According to HSE06 ΔSCF on r2SCAN+rVV10 geometries, an Al atom (in CH4AlO; bonded to O and C, and to 2 O of the surface) of the adsorbed product of the step O-AlMe2* + H2O → O-AlMe(OH)* + CH4 (earlier: AlMe3 monomer binds at O-H and loses Me as CH4) on hydroxylated α-Al2O3(0001) slab carrying 15.3 bridging OH groups per square nanometer of surface (coverage 0.73 × 10¹⁴ cm⁻²) (remark: its lab check passed, but had no case like this; the product may have lower forms) has a binding energy offset of the aluminum 2p3/2 photoemission peak from the substrate's own peak of -0.15 eV.
At the HSE06 ΔSCF on r2SCAN+rVV10 geometries level, an Al atom (bonded to 3 Cl, and to N of the surface) of intact adsorbed AlCl3 on Si(100)-2×1 surface saturated with H–Si–Si–NH2 dimers, all oriented the same way within a row (coverage 0.85 × 10¹⁴ cm⁻²) (remark: not checked against measurements) shows an aluminum 2p3/2 core-electron binding energy shift (ΔCEBE) from Al bonded to 3 Cl in gaseous AlCl3 of -3.51 eV.
At the RPBE ΔSCF on r2SCAN+rVV10 geometries level, a surface Al atom (bonded to 6 Ru and 2 Al, and to O of the adsorbate; 0.1 Å above the adsorbate-free surface's top heavy atom) beside intact adsorbed acetylacetone (enol) on bare RuAl(110) (coverage 1.00 per nm²) (remark: its lab check passed, but had no case like this) shows a binding energy offset of the aluminum 2p3/2 photoemission peak from the substrate's own peak of 0.72 eV.
According to PBEsol ΔSCF on r2SCAN+rVV10 geometries, an Al atom (bonded to O and 2 C) of gaseous isopropoxodimethylaluminium (AlMe2(OiPr)) (in the isolated-molecule limit) (remark: its lab check passed, but lacked some of these elements) has an aluminum 2p3/2 core-electron binding energy shift (ΔCEBE) from Al bonded to 3 Cl in gaseous AlCl3 of -3.03 eV.
According to r2SCAN ΔSCF on r2SCAN+rVV10 geometries, a surface Al atom (bonded to 6 Ni and 2 Al, and to F of the adsorbate; 0.2 Å above the adsorbate-free surface's top heavy atom; one of 2 alike) beside intact adsorbed SiF4 on bare NiAl(110) (coverage 1.08 per nm²) (remark: its lab check passed, but had no case like this; partly dissociated, with a bond stretched by over 18%) has a binding energy offset of the aluminum 2p3/2 photoemission peak from the substrate's own peak of 0.62 eV, an initial-state contribution to the substrate-referenced aluminum 2p3/2 binding-energy shift of 0.63 eV and an Al 2p3/2 final-state shift vs. the substrate line of -0.01 eV.
According to PBEsol ΔSCF on r2SCAN+rVV10 geometries, an Al atom (bonded to 3 Cl, and to F of the surface) of intact adsorbed AlCl3 on α-cristobalite SiO2(101) with 4.9 F per nm² (coverage 0.61 per nm²) (remark: not checked against measurements) has an aluminum 2p3/2 core-electron binding energy shift (ΔCEBE) from Al bonded to 3 Cl in gaseous AlCl3 of -1.15 eV.
At the PBEsol ΔSCF on r2SCAN+rVV10 geometries level, a surface Al atom (bonded to 3 N, and to C of the adsorbate; 0.1 Å below the adsorbate-free surface's top heavy atom) beside intact adsorbed CO on bare AlN(10-10) surface (coverage 1.08 × 10¹⁴ cm⁻²) (remark: its lab check passed, but had no case like this) shows a binding energy offset of the aluminum 2p3/2 photoemission peak from the substrate's own peak of 0.54 eV.
According to PBEsol ΔSCF on r2SCAN+rVV10 geometries, an Al atom (bonded to 3 C, and to O of the surface) of intact adsorbed AlEt3 on 0.25 ML O(fcc)/Ir(111)-(2×2) (coverage 0.98 × 10¹⁴ cm⁻²) (remark: not checked against measurements; at best metastable, as a reacted form is lower) has a core-level Al 2p3/2 binding-energy shift (relative to Al bonded to 3 C in gaseous AlEt3, after adding the adsorbate-free surface's work function) of -1.59 eV.
At the r2SCAN ΔSCF on r2SCAN+rVV10 geometries level, an Al atom (bonded to 2 C and Cl, and to O of the surface) of intact adsorbed AlMe2Cl on Mo(110) surface with a 1/2 ML (2×1) oxygen overlayer in threefold sites (coverage 0.89 × 10¹⁴ cm⁻²) (remark: not checked against measurements; at best metastable, as a reacted form is lower) shows an Al 2p3/2 XPS chemical shift vs. gas-phase Al(CH3)2Cl (its Al bonded to 2 C and Cl), corrected by adding the work function of the surface without the adsorbate of -1.94 eV, an initial-state part of the Al 2p3/2 shift (relative to Al bonded to 2 C and Cl in gaseous AlMe2Cl, after adding the adsorbate-free surface's work function) of 0.05 eV and a final-state (screening) part of the Al 2p3/2 shift (relative to Al bonded to 2 C and Cl in gaseous AlMe2Cl, after adding the adsorbate-free surface's work function) of -1.99 eV.
At the PBEsol ΔSCF on r2SCAN+rVV10 geometries level, an Al atom (bonded to 3 N of the surface) of reacted AlMe3 (split into Al (on N) and 3 × CH3 (on Si)) on clean (0001) surface of β-Si3N4 (coverage 0.67 × 10¹⁴ cm⁻²) (remark: not checked against measurements; the surface is metastable, as it has a lower form; other products may be lower) shows a XPS chemical shift of Al 2p3/2 with respect to Al bound to 3 C in gaseous trimethylaluminium of 0.83 eV.
According to PBEsol ΔSCF on r2SCAN+rVV10 geometries, an Al atom (bonded to 3 Cl, and to 3 O of the surface) of intact adsorbed AlCl3 on 4H-SiC(0001) surface with one OH bonded to each topmost Si atom (coverage 1.02 × 10¹⁴ cm⁻²) (remark: not checked against measurements; an idealized termination) has an aluminum 2p3/2 core-electron binding energy shift (ΔCEBE) from Al bonded to 3 Cl in gaseous AlCl3 of -2.92 eV.
According to PBEsol ΔSCF on r2SCAN+rVV10 geometries, an Al atom (in C4H10Al; bonded to 2 C, and to 3 Co of the surface) of reacted AlEt3 (split into C4H10Al (on Co) and C2H5 (on Co)) on clean Co(0001) (coverage 1.19 × 10¹⁴ cm⁻²) (remark: not checked against measurements; other products may be lower) has a core-level Al 2p3/2 binding-energy shift (relative to Al bonded to 3 C in gaseous AlEt3, after adding the adsorbate-free surface's work function) of -1.58 eV.